Computed values

Ca2IrO4 (Cmmm), neutral V_{Ca} center, 28-atom supercell, elemental reference states
functional: PBEsol
formation enthalpy: 5.86 eV

CsCl-type VRu, Ge_{V} center, 25% Ge doping
functional: PBEsol
density of electronic states g(E) within roughly 0.4 eV on either side of the Fermi level: 1.259 states/eV per atom
DOS spin polarization near EF: 30.90 %
total spin magnetic moment of the cell: 1.809 μB
maximum local spin moment: 0.598 μB

In5GaAs3Sb3 (P3m1), neutral In vacancy (site 4 of 5), 36-atom cell
functional: HSE06
theoretical ε(lowest unoccupied) − ε(highest occupied): 0.000 eV
maximum local spin moment: 0.120 μB

SrCaCd2P3 (Cm)
functional: PET-OMAD-S (machine-learned potential)
vt (polycrystal): 2.718 km s⁻¹
Debye temperature (elastic): 317.6 K

Y2IrNi (Amm2)
functional: r²SCAN
cell volume per atom: 20.8 A^3/atom

Cu2O (Pn-3m), (311) surface, 3.8 Å film
functional: r²SCAN
⟨dNN⟩: 1.889 Å
slab thickness between the outermost nuclei: 2.650 Å
smallest interatomic separation: 1.800 Å

SrCrF4 (I4/mcm), neutral F vacancy, 24-atom cell
functional: LAK
total spin magnetic moment of the cell: 17 μB
maximum local spin moment: 4.121 μB

lithium niobite (LiNbO2), substitutional vanadium on the Nb site, site fraction 1/8
functional: r²SCAN
substitution energy: 0.32 eV

SrBiBS4 (C2/m)
functional: PBEsol
remark: doubtful
electron band mass: 0.41 m₀

MgO (Ibam), P_{O} center (site 2 of 3), site fraction 1/24
functional: revTPSS
total spin magnetic moment of the cell: 1 μB
maximum local spin moment: 0.313 μB

Sc10Ga3As3 (P-62m)
functional: PET-OMAD-S (machine-learned potential)
elastic stiffness c44: 56.21 GPa
VRH Poisson's ratio: 0.201

YTiAu6 (Pmm2)
functional: r²SCAN
density of electronic states g(E) within roughly 0.4 eV on either side of the Fermi level: 0.478 states/eV per atom

NaIBr3 (P-1), (001) surface, 16.1 Å film
functional: PET-OMat-S (machine-learned potential)
surface energy per unit area: 0.02 J/m^2

Ag2SbBS4 (Pmn21)
functional: r²SCAN
length of lattice vector a: 8.462 Å
unit-cell parameter b: 6.433 Å
unit cell dimension c: 6.019 Å

InAl5P2Sb4 (Cm)
functional: HSE06
length of lattice vector a: 18.50 Å
unit-cell parameter b: 4.234 Å
unit cell dimension c: 8.505 Å
lattice parameter β (conventional cell): 103.6 °

Mg2PdGa8 (P4/mmm), neutral Ga_{i} center, 33-atom supercell
functional: HSE06
density of electronic states g(E) within roughly 0.4 eV on either side of the Fermi level: 0.307 states/eV per atom